Crystal	Case	Theory	Remark	Result
bare Ru(0001) surface	surface Ru atom (bonded to H and 9 Ru; level with the adsorbate-free surface's top heavy atom) beside intact adsorbed SiH3(NiPr2), coverage 0.99 per nm²	r2SCAN+rVV10	at best metastable, as a reacted form is lower	Ru–H bond length 1.97 angstrom; smallest bonded Ru–Ru distance 2.59 angstrom; largest bond length d(Ru–Ru) 2.72 angstrom
bare RuAl (110) substrate	surface Ru atom (bonded to H, 6 Al and 4 Ru, and to 2 B of the adsorbate; 0.2 Å above the adsorbate-free surface's top heavy atom) beside reacted B2H6 (split into B2H4 (on Ru) and 2 × H (on Ru)), coverage 1.00 per nm²	r2SCAN+rVV10	other products may be lower	Ru–H bond length 1.76 angstrom; length of the shortest ruthenium–aluminum bond 2.60 angstrom; longest Ru-Al bond distance 2.76 angstrom; smallest bonded Ru–Ru distance 2.93 angstrom; largest bond length d(Ru–Ru) 3.11 angstrom; closest Ru–B contact distance to the adsorbate 2.05 angstrom